Relaxed structures from a DFT study of an SnS-type monolayer of SnS; at +2% biaxial strain

They can include metastable forms, forms that only their symmetry keeps from distorting, and reference structures, such as a clean host or a free molecule. Many lattices were held, and may come from another functional.

A free-standing sheet (2 S and 2 Sn atoms), relaxed in r2SCAN+rVV10:
4
Lattice="4.4226 0 0 0 4.044 0 0 0 17" pbc="T T F"
S 1.126 0 6.935
Sn 2.602 2.022 7.682
Sn 0.011 0 9.318
S 1.487 2.022 10.065

A free-standing sheet (2 S and 2 Sn atoms), relaxed in r2SCAN:
4
Lattice="4.5745 0 0 0 4.0254 0 0 0 17" pbc="T T F"
S 1.19 0 6.944
Sn 2.671 2.013 7.712
Sn 0.032 0 9.288
S 1.513 2.013 10.056

A free-standing sheet (2 S and 2 Sn atoms), relaxed in PBEsol:
4
Lattice="4.1697 0 0 0 4.1256 0 0 0 17" pbc="T T F"
S 0.996 0 6.94
Sn 2.482 2.063 7.61
Sn 4.152 0 9.39
S 1.467 2.063 10.06

A free-standing sheet (2 S and 2 Sn atoms), relaxed in LDA:
4
Lattice="4.1084 0 0 0 4.0813 0 0 0 17" pbc="T T F"
S 0.962 0 6.955
Sn 2.46 2.041 7.592
Sn 4.076 0 9.408
S 1.466 2.041 10.045
